Crystal  System  Method  Remark  Isotropic ⁶⁹Ga hyperfine coupling [MHz]  Principal ⁶⁹Ga hyperfine value (smallest in size) [MHz]  Principal ⁶⁹Ga hyperfine value (middle in size) [MHz]  Principal ⁶⁹Ga hyperfine value (largest in size) [MHz]
low-density amorphous structure of InGaZnO4 at 5.53 grams per cubic centimetre  Ga atom (neighbours O at 1.84, 1.84 and 1.89 Å; H at 1.60 Å; nearest metal Ga at 3.07 Å; 1.6 Å from the defect) at an O vacancy holding one H (charge 0; as H on metal; the missing O was bonded to 1 In, 1 Ga and 1 Zn; nearest metals Ga at 1.7 Å, Zn at 2.2 Å, In at 2.3 Å, Ga at 2.8 Å and Ga at 3.3 Å)  r²SCAN  not checked against measurements; a learned potential made the glass; it may ionize in a larger cell; this method's Ga and In couplings were 30 to 70% too small in two measured radicals; the isotropic part lacks core polarization; this form is never the stable one in HSE06  273  260  260  298